{"formula": "Ir(111)-supported Ta6 cluster", "case": "lowest form found, unreacted with the surface", "xc": "r²SCAN+rVV10", "remark": "this method missed its lab check; a larger cell may hold a lower, longer shape; the program warned about an electronic state", "binding energy per atom against isolated adatoms (positive if bound) [eV]": -0.27, "energy to detach one atom as an isolated adatom [eV]": -0.12, "energy per atom relative to the bulk metal [eV]": 0.24, "binding energy per atom against free atoms (positive if bound) [eV]": 8.06, "energy to split into adsorbed clusters of 3 and 3 atoms [eV]": 0.42}
{"formula": "NO on Rh(211)", "xc": "rev-vdW-DF2", "zero-point energy change on adsorption [eV]": 0.06, "net Bader charge on the adsorbate [e]": -0.38, "work function change on adsorption (one adsorbate per 1.07 nm²) [eV]": 0.22, "highest harmonic wavenumber of the adsorbate [cm-1]": 1590}
{"formula": "bare Pt(111)", "case": "reaction Mo(C6H6)2 → C12H11Mo* + H* (by C-H scission), 1.07 nm² cell, gas at 10 Pa", "xc": "transition-state theory on rev-vdW-DF2//r²SCAN+rVV10", "remark": "this method missed its lab check on sticking probabilities; assumes that the H is carried off; crowded by its periodic images; its electronic state is in doubt; the adsorbed molecule has a nearly broken bond", "log10 of the net rate per site in s⁻¹, ignoring competing reactions (150 °C)": -0.7, "log10 of the net rate per site in s⁻¹, ignoring competing reactions (250 °C)": 2.1, "log10 of the net rate per site in s⁻¹, ignoring competing reactions (350 °C)": 3.7, "log10 of the net rate per site in s⁻¹, ignoring competing reactions (450 °C)": 4.1}
{"formula": "amorphous SiO2 of low density", "case": "one Cl2 molecule, at one cell's bottleneck, in a ring of 10 Si and 10 O atoms, centred 2.78 Å from the nearest atom of the undisturbed glass, closest contact Cl to O 2.86 Å, at the transition state", "xc": "r²SCAN+rVV10", "remark": "the glass is a bond-switching model", "Bader charge of the molecule [e]": 0.01, "bond length in the molecule [Å]": 1.978, "largest displacement of an atom of the glass [Å]": 0.26, "strain energy of the glass [eV]": 0.13}
{"formula": "aqueous Ge–H oxidation of germanium, modeled as a GeH2(GeH3)-H cluster, with H2O2 as the oxidant", "case": "3 further explicit waters, etchant at 1 mol/L, one-step oxidation", "xc": "r²SCAN-D4/SMD//B3LYP-D4", "remark": "this method missed its lab check; B3LYP-D4 and ωB97M-V disagree, so the saddle may be misplaced; ωB97M-V's barriers for Ge and SiGe are far above those from measured etch rates", "Gibbs energy barrier at 25 °C (largest rise from the reactants or any minimum reached first) [kJ/mol]": 92.3, "log10 of the Eyring rate per bond in s⁻¹ (25 °C, 1 mol/L of etchant)": -3.4}
{"formula": "gas-phase dissociation MoCp2Cl2 → MoCp2Cl + Cl", "xc": "PBE0-D3(BJ)//ωB97X-D3(BJ)", "remark": "not checked against measurements", "bond dissociation energy at 0 K [eV]": 2.87}
{"formula": "single Pb atom on freestanding 1T-ZrS2 monolayer with two S vacancies at nearest sites on opposite faces", "case": "at the transition state for passing through", "xc": "r²SCAN+rVV10", "distance from the sheet's mid-plane [Å]": 0.00, "Bader charge of Pb [e]": -0.46, "shortest Pb-Zr distance [Å]": 2.72, "deformation energy of the sheet [eV]": 1.62}
{"formula": "InGaZnO4", "sg": "P2/m", "case": "Al on Zn's site next to a vacancy of O, with its cations ordered, on the O site with 3 In + 1 Zn neighbours at a mean 2.12 Å, net spin 1 μB at charge +2 and 0 μB at charge +1, in a metastable form at charge +1", "xc": "r2SCAN", "remark": "one charge is never the lowest (negative U); the pair isn't bound at some charges; such barriers missed their lab check, and real ones can be far lower", "classical capture barrier from the configuration-coordinate curves (electron capture at charge +2) [eV]": 0.05, "Marcus capture barrier (electron capture at charge +2) [eV]": 0.06, "classical capture barrier from the configuration-coordinate curves (hole capture at charge +1) [eV]": 0.14, "Marcus capture barrier (hole capture at charge +1) [eV]": 0.24}
{"formula": "gas-phase dissociative electron attachment e⁻ + HfCp(OH)3 → Hf(OH)3 + Cp⁻", "xc": "ωB97M-V//ωB97X-D3(BJ)", "remark": "not checked against measurements", "thermochemical threshold energy at 0 K [eV]": 2.40}
{"formula": "the gas-phase dissociation ReCl⁻ → Re + Cl⁻", "xc": "ωB97M-V//ωB97X-D3(BJ)", "remark": "not checked against measurements; includes a large, rough spin-orbit shift", "dissociation energy at 0 K [eV]": 1.34}
{"formula": "formation of [SbCl3(OH)]⁻ from [SbCl2(OH)2]⁻, Cl⁻ and H⁺ in aqueous solution with release of H2O", "xc": "DLPNO-CCSD(T)/CBS//B3LYP-D4 plus ωB97M-V/SMD solvation with no outer waters and a literature proton hydration energy", "remark": "not checked against measurements, and ωB97M-V/SMD's mean absolute error on binding constants is 8.1 log units", "log10 of the equilibrium constant at 25 °C": 9.4}
{"formula": "amorphous indium gallium zinc oxide with an atomic ratio of In:Ga:Zn = 5:1:3", "case": "O atom (neighbours Zn at 1.89 Å (which has 4 O), Zn at 1.98 Å (4 O), In at 2.08 Å (6 O), In at 2.32 Å (6 O)), defect-free, quenched sample 3, 1 eV broadening, energy scale calibrated to ZnO's measured peak", "xc": "LAK with a full core hole on r²SCAN geometries", "remark": "such values missed their lab check; a learned potential made the glass", "onset of the O K-edge absorption (where the cross-section reaches 0.25 Mb) [eV]": 531.54, "centroid of the O K-edge absorption (over 528 to 548 eV) [eV]": 538.72, "peak energy of the O K-edge absorption (1st of 4 peaks) [eV]": 533.8, "peak energy of the O K-edge absorption (2nd of 4 peaks) [eV]": 535.9, "peak energy of the O K-edge absorption (3rd of 4 peaks) [eV]": 539.8, "peak energy of the O K-edge absorption (4th of 4 peaks) [eV]": 544.9}
{"formula": "unsaturated bond on a Si atom bonded to three C atoms, close to the interface of SiO2 on 4H-SiC(11-20)", "case": "0.8 Å into the 4H-SiC from interface 2, total charge +1, reaction: Si-H → bare Si + H in a nearby bond", "xc": "HISS + transition-state theory with a kT/h prefactor", "remark": "one path at one site in one model; the same calculation in HSE06 missed its lab check", "log10 of the zero-point-corrected reverse rate per second (at 125 °C)": 8.3, "log10 of the zero-point-corrected reverse rate per second (at 400 °C)": 10.4}
{"formula": "HF2⁻ attack on a Ge(OH)2F-OGe(OH)3 cluster representing GeO2 with Ge–O bond rupture in aqueous medium", "case": "3 further explicit waters, etchant at 1 mol/L, associative path", "xc": "r²SCAN-D4/SMD//B3LYP-D4", "remark": "this method missed its lab check", "Gibbs energy of the fourth transition state relative to the separated reactants (Ge-O breaks, 25 °C) [kJ/mol]": -17.6, "Gibbs energy of the product complex relative to the separated reactants (25 °C) [kJ/mol]": -42.7}
{"formula": "zinc blende Al0.67Sc0.33N doped with Si on 18.8% of cation sites, charge-compensated by cation vacancies on 6.25% of cation sites", "case": "stress-free, one quasi-random Al20Sc16Si9N48 cell", "xc": "LDA", "remark": "not checked against measurements", "lattice constant a [Å]": 4.456}
{"formula": "diffusion of O along the coincidence interface between Rh(111) and Ti-terminated TiN(111)", "case": "matched at 16:13 surface cells, rotated by 13.9°, TiN strained by -0.4% and -0.4%", "xc": "r2SCAN", "remark": "this method missed its lab check; an idealized interface", "segregation energy from its most stable site in bulk Rh (negative if bound) [eV]": -2.79}
{"formula": "monoclinic HfO2", "sg": "P21/c", "case": "Cr on Hf's site, charge 0, spin 1, about C1 symmetry, nucleus: O with 3 Hf at 2.06 to 2.12 Å, 2.76 Å from the atom with the most spin", "xc": "HSE06", "principal ¹⁷O hyperfine value (smallest in size) [MHz]": -1.50, "principal ¹⁷O hyperfine value (middle in size) [MHz]": -1.73, "principal ¹⁷O hyperfine value (largest in size) [MHz]": -5.30, "core-polarization part of the isotropic ¹⁷O hyperfine coupling [MHz]": 0.53}
{"formula": "clean TiN(100)", "case": "reaction Si(nPr)Cl3 → SiC3H7Cl2* + Cl* (Si(nPr)Cl3 = trichloro(propyl)silane), 1.16 nm² cell", "xc": "r²SCAN+rVV10", "remark": "not checked against measurements", "reaction energy (from the separated reactants to the adsorbed products) [eV]": -2.60}
{"formula": "the gas-phase dissociative ionization e⁻ + SiH2F(NsBu2) → SiHF(NsBu2)⁺ + H + 2 e⁻", "xc": "ωB97M-V//ωB97X-D3(BJ)", "remark": "not checked against measurements", "thermochemical threshold energy at 0 K [eV]": 10.05}
{"formula": "gas-phase dissociative electron attachment e⁻ + P(OEt)2 → P(OEt) + OEt⁻", "xc": "CCSD(T)//ωB97X-D3(BJ)", "remark": "not checked against measurements", "thermochemical threshold energy at 0 K [eV]": 1.94}
{"formula": "gaseous Co(EtCp)⁻", "case": "quartet, anion of: (ethylcyclopentadienyl)cobalt", "xc": "ωB97X-D3(BJ)", "Hirshfeld charge on the Co atom [e]": -0.37, "Hirshfeld charge on the ethylcyclopentadienyl ligand [e]": -0.63, "Hirshfeld spin population on the Co atom": 2.77, "Hirshfeld spin population on the ethylcyclopentadienyl ligand": 0.23}
{"formula": "Σ21 (541)[-111] symmetric tilt grain boundary in fcc Cu", "xc": "r2SCAN", "remark": "this method missed its lab check", "grain boundary energy [J/m²]": 0.861, "excess volume per area [Å]": 0.26}
{"formula": "water-solvated [Co(CH2N5)2(H2O)4] complex", "case": "octahedral, quartet, ligand bound by 2 ring N; ligand, in any protonation state: 5-aminotetrazolate", "xc": "ωB97M-V/SMD//B3LYP-D4 with no outer waters", "Wiberg bond order from Co to the ligand's ring N": 0.23, "lowest Wiberg bond order from Co to water": 0.12, "highest Wiberg bond order from Co to water": 0.15}
{"formula": "reaction of PO(OH)2-OSi(OH)3 (phosphosilicate glass model cluster) with HF2⁻ in water to break the P–O bond", "case": "3 further explicit waters, etchant at 1 mol/L, associative path", "xc": "PBE0-D3(BJ)/SMD//B3LYP-D4", "remark": "this method missed its lab check", "Gibbs energy barrier at 25 °C (largest rise from the reactants or any minimum reached first) [kJ/mol]": 114.8, "log10 of the Eyring rate per bond in s⁻¹ (25 °C, 1 mol/L of etchant)": -7.3}
{"formula": "a-Zr2Al2O7", "case": "reaction Al-O + H2O → Al-OH + H-O of one molecule with one Al-O bond, at one 1.81 Å bond picked for a low transition state, with the attacked Al bonded to 5 O, and the leaving O to 1 Al and 2 Zr at angles of 101° and 125° to the bond", "xc": "r²SCAN+rVV10", "remark": "a learned potential made the glass; other bonds change too", "zero-point correction to the energy of the molecule beside the bond before it reacts (relative to the free gas and the empty glass) [eV]": 0.16}
{"formula": "Al(EtCp)Cl2 adsorbed on Al-terminated RuAl(100)", "xc": "optB88-vdW//rev-vdW-DF2", "remark": "the same calculation in rev-vdW-DF2 missed its lab check", "adsorption energy (negative if bound) [eV]": -2.61, "formation energy (against Al(s), CH4(g), HCl(g) and H2(g)) [eV]": 1.87}
{"formula": "a Ga vacancy near the interface of Al2O3 on GaN(0001)", "case": "6.1 Å into the GaN from interface 1, the Ga face, (0001), of GaN against Al2O3, at a site bonded to 4 N", "xc": "HISS", "remark": "one site in one model; a metastable level in HSE06; the defect moves or rebonds away from this site; the same calculation in HSE06 missed its lab check", "transition level above valence band of GaN (+3/+2) [eV]": 1.50}
{"formula": "a-Al2O3-coated a-InGaZn4O7", "case": "O atom (bonded to 2 Zn at 1.92 to 2.04 Å and 1 In at 2.04 Å; 6.6 Å into the amorphous InGaZn4O7 from the interface) in a stack", "xc": "HSE06", "remark": "one small model of the interface", "intrinsic-atomic-orbital (IAO) charge of O (ground state) [e]": -1.19}
{"formula": "the aqueous cleavage of the Ge-Ge bond of GeH(SiH3)2-GeH3 (a cluster model of SiGe) by water", "case": "3 further explicit waters, in pure water, an alternative to the lowest path found, direct path with no adduct", "xc": "r²SCAN-D4/SMD//B3LYP-D4", "remark": "this method missed its lab check; a structure keeps a stray imaginary mode; ωB97M-V's barriers for Ge and SiGe are far above those from measured etch rates", "Gibbs energy barrier at 25 °C (largest rise from the reactants or any minimum reached first) [kJ/mol]": 192.1}
{"formula": "slab of Si(111) whose top-layer atoms are each capped with one H", "case": "etch step (*Si)GeH3 + H(g) → *Si• + GeH4(g) (H• breaking the last Ge-Si back bond, from the Ge side), 1.15 nm² cell", "xc": "HSE06-D3(BJ)//r²SCAN+rVV10 with a CCSD(T) cluster correction", "remark": "this method missed its lab check on barriers; no saddle was found; semilocal DFT tends to lower or remove radicals' barriers", "overall barrier (largest rise from any state to a later one, desorption included) [eV]": 0.22}
{"formula": "clean NiAl(110)", "case": "surface Ni atom (bonded to 6 Al and 4 Ni, and to O of the adsorbate; 0.2 Å below the adsorbate-free surface's top heavy atom) beside reacted CO2 (split into O (on Al and Ni) and CO (on Ni)), coverage 1.08 per nm²", "xc": "PBEsol ΔSCF on r²SCAN+rVV10 geometries", "remark": "its lab check passed, but had no case like this; other products may be lower", "core-level Ni 2p3/2 binding energy (from the Fermi level, calibrated to one measured line) [eV]": 852.48, "core-level Ni 2p3/2 binding-energy shift (relative to the substrate's own line) [eV]": -0.39}
{"formula": "W substituting for Si at the coincidence interface of tetragonal WSi2(110) with Si-terminated 3C-SiC(111)", "case": "one antisite atom per 0.71 nm², matched at 4:9 surface cells, rotated by 0.2°, SiC strained by -1.7% and -2.5%", "xc": "r2SCAN", "remark": "not checked against measurements; an idealized interface, with no sites tried inside the SiC", "free-surface segregation energy from a substitutional site in bulk WSi2 (negative if bound) (antisite atom on the WSi2 fracture surface) [eV]": -3.49}